First-principles data

With DFT-r2SCAN, we obtain for SrTeS3 [Pna21] a magnetic moment of 0.0 Bohr magnetons per atom. Calculations on FeTl3O6 [R-3] with DFT-HSE06 yield a magnetic moment of 0.0 Bohr magnetons per atom.